atomic Al adsorbed on Rh(111) precovered with 11.9 AlF per nm², 1.01 nm² cell by rev-vdW-DF2 (remark: this method missed its lab check on clean surfaces; the layer rearranges into a higher form than its reference, and a lower one may exist; the search may have missed a lower arrangement of the layer) → formation energy (against Al(s)) 1.21 eV, change in adsorption energy from the clean surface (positive if weaker) 2.32 eV